ordered MgS0.5Se0.5 (P3m1); DFT (PBE); wavenumber of the lowest-lying optical phonon at the Brillouin zone centre (negative if imaginary) 73.21 cm-1
cubic AlLaO3 (Pm-3m), +1% uniaxial strain along [110]; DFT (PBEsol); strain energy E_s 1.084 meV/atom; applied uniaxial stress (σ > 0 for tension) 3.451 GPa
ordered BeZn0.5Cd1.5S0.5Se2.5 (P3m1); DFT (PBE); mean atomic volume 23.7 Å^3/atom
Bi4AuGd2 (P-4m2); DFT (PBEsol); mean atomic volume 28.0 Å^3/atom
Pt2BC2 (I4/mmm); r2SCAN meta-GGA; mean atomic volume 10.6 Å^3/atom
vacancy-ordered double perovskite Cs2SnCl6 (Fm-3m), +1.6% uniaxial strain along [001]; DFT (PBEsol); m_e* 0.55 m0
Pd3Li2SSe8 (R-3m); DFT (PBE); electronic density of states near the Fermi level (within about 0.4 eV) 0.457 states/eV per atom
TiOF (titanium(III) oxyfluoride) (R-3m), under biaxial strain of +1% in the (0001) plane, other dimensions fixed; DFT (PBEsol); magnetic moment 0.33 μB/atom